Simulation summary

Compound, Symmetry, Functional, Formation energy per atom [eV/atom]
tetragonal Ni₃CuAl₄, P4/mmm, r2SCAN, -0.57
LiH2AsO4, Pna21, r2SCAN, -1.46
tetragonal Y₂MoC₂, P4₂/mnm, r2SCAN, -0.43
monoclinic C₅H₄Br₂S₄, P2₁/c, r²SCAN+rVV10, 0.09